DFT results

crystal; symmetry; system; method; remark; result
Al3Sc; Pm-3m, #221; Si randomly substituted for Al, c = 2.9/100 per lattice site, or 4% relative to Al sites only; PBEsol; -; "D_calc 3.11 g/cm3; relative volume difference from the pristine crystal with the same number of sites (uncertain by 0.5 percentage points or more) -0.8 %"
NiAl; Pm-3m, #221; V randomly substituted for Al, 2.8 per 100 lattice sites, i.e. 6% of the Al sublattice, ferromagnetic initialization; PBEsol; -; "D_calc 6.16 g/cm3; relative volume difference from the pristine crystal with the same number of sites (uncertain by 0.5 percentage points or more) 0.5 %"
structurally amorphous Ti72C18N10; -; formed by rapid cooling of the melt; PBEsol; a learned potential made the glass; mass density (ρ_m) 4.74 g/cm3
Zn/Sn co-substituted wurtzite GaN with cation-site fractions of 25% Zn and 25% Sn; -; unstressed, disorder represented by a single Ga24Zn12Sn12N48 quasirandom cell; r2SCAN+rVV10; -; density (ρ) 6.379 g/cm3
VSi2; P6_222, #180; site-exchange disorder, S = 0.76, where S = 1 is full order and S = 0 a random alloy, magnetic moments started ferromagnetic; PBEsol; -; "D_calc 4.65 g/cm3; relative volume difference from the pristine crystal with the same number of sites (uncertain by 0.5 percentage points or more) 2.2 %"
Co2Si; Pnma, #62; Si randomly substituted for Co, 3.1 per 100 lattice sites, i.e. 5% of the Co sublattice, ferromagnetic initialization; PBEsol; -; "D_calc 7.66 g/cm3; relative volume difference from the pristine crystal with the same number of sites (uncertain by 0.5 percentage points or more) 1.1 %"
CoSi; P2_13, #198; O atoms dispersed at random in the lattice interstices, defect-to-lattice-site ratio 12.0:100, initial spin moments aligned parallel; PBEsol; "a cell changed shape, which a film might not allow; not fully relaxed"; "D_calc 6.33 g/cm3; relative volume difference from the pristine crystal with the same number of sites (uncertain by 0.5 percentage points or more) 12.9 %"
Al; Fm-3m; randomly placed In atoms on Al sites, 25.0 per 100 lattice sites; PBEsol; a cell changed shape, which a film might not allow; "D_calc 4.29 g/cm3; relative volume difference from the pristine crystal with the same number of sites (uncertain by 0.5 percentage points or more) 16.9 %"
Ir; Fm-3m; randomly placed Ru atoms on Ir sites, 25.0 per 100 lattice sites; PBEsol; -; "D_calc 20.3 g/cm3; relative volume difference from the pristine crystal with the same number of sites (uncertain by 0.5 percentage points or more) -1.6 %"
solid Mo(C9H14N2)(CO)5 (C9H14N2 has SMILES C=CCN1[C-]=[N+](CC=C)CC1); -; molecular crystal, SG P21/c, 4 f.u./primitive cell, hypothetical packing modeled on the W analog; rev-vdW-DF2; -; "D_calc 1.638 g/cm3; unit cell dimension along the unique axis 10.651 angstrom; lowest optical phonon frequency at q = 0 27 cm-1"
tetragonal P42/nmc phase of HfO2 with Al (6.25% of cation sites) and Gd (6.25% of cation sites), charge-balanced by vacancies on 3.12% of the O sublattice; -; unstressed, disorder represented by a single Hf28Al2Gd2O62 quasirandom cell; r2SCAN+rVV10; the tetragonal cell is distorted, and is tetragonal only on average; "density (ρ) 9.942 g/cm3; effective polar-mode frequency 265 cm-1"
solid Sc(C12H24N3)3 (C12H24N3 has SMILES CC(C)N=C([N-]C(C)C)N1CCCCC1); -; molecular crystal, SG P-1, 2 f.u./primitive cell, hypothetical packing modeled on the Ce analog; rev-vdW-DF2; -; D_calc 1.125 g/cm3
amorphous Ru46W28N26; -; -; r²SCAN; "not checked against measurements; a learned potential made the glass"; "density 13.04 g/cm³; rough bulk modulus 260 GPa"
wurtzite GaN with Cr on 16.7% of the cation sites; -; stress-free, one quasi-random Ga40Cr8N48 cell; r2SCAN+rVV10; -; density (ρ) 5.900 g/cm3
CuAl2; I4/mcm, #140; Si randomly substituted for Al, c = 2.9/100 per lattice site, or 4% relative to Al sites only; PBEsol; -; "D_calc 4.52 g/cm3; relative volume difference from the pristine crystal with the same number of sites (uncertain by 0.5 percentage points or more) -0.6 %"
Sc/P co-substituted Pca2₁ Hf0.5Zr0.5O2 (Sc on 6.25% of cation sites, P on 6.25% of cation sites); -; unstressed, disorder represented by a single Hf14Zr14Sc2P2O64 quasirandom cell; r2SCAN+rVV10; -; "density (ρ) 7.707 g/cm3; effective polar-mode frequency 296 cm-1"